Computed values

With HSE06@PBE, we obtain for InBaAs (No. 156) a calculated lowest direct band-gap energy E_dir of 1.231 eV.
Calculations on ordered Ge₀.₂₅Si₀.₇₅ (No. 12) with DFT-PBEsol yield an average volume per atom of 20.6 Å^3/atom.
As measured, Si3N4 (amorphous) has a band gap of 5.0 eV (approximate value). With HSE06@PBE, we obtain for β-silicon nitride a calculated energy gap of 5.86 eV.
With DFT-PBE, we obtain for CsCl-type RuTi (under uniaxial strain of +2.4% in the [110] direction, other dimensions fixed) an average nearest-neighbour interatomic distance of 2.667 Å, a shortest Ru nearest-neighbour distance of 2.667 Å and a distance from ruthenium to the furthest atom in its first coordination sphere of 2.710 Å.
Calculations on Ge3Hf3N8 (P-6) (-1% biaxial strain in the (0001) plane) with PET-OMat-S+D3(BJ) (machine-learned potential) yield an E_strain of 2.191 meV/atom and a mean in-plane stress (negative in compression) of -2.351 GPa.
With SCAN, we obtain for BeS2 (Cccm) (+4.5% biaxial strain in the (001) plane) an average volume per atom of 21.7 Å^3/atom.
With DFT-PBE, we obtain for ordered CdS₀.₈Se₀.₂ (No. 160) a D_calc of 4.765 g cm⁻³, an average nearest-neighbour interatomic distance of 2.578 Å, an a of 4.231 Å, a lattice parameter c of 51.87 Å and a mean distance d_avg of the 4 nearest atoms from the Cd site of 2.593 Å.
With HSE06@PBE, we obtain for ordered CdS₀.₅Se₀.₅ (No. 160) ((0001) biaxial strain, ε∥ = +3%, ε⊥ = 0) a calculated lowest direct band-gap energy E_dir of 1.446 eV.